Computed values

At the r²SCAN level, S on Si's site at the antiphase boundary on (110) in silicon carbide (SiC) (F4̄3m, no. 216) (after shear displacement parallel to the boundary plane, starting from the ideal structure, defect charge q = 0) shows a d_NN(S), site closest to fault plane of 1.808 angstrom, a nearest-neighbor distance of S far from the fault of 1.802 angstrom and a relaxation volume at a bulk-like site far from the fault plane of 1.9 Å3.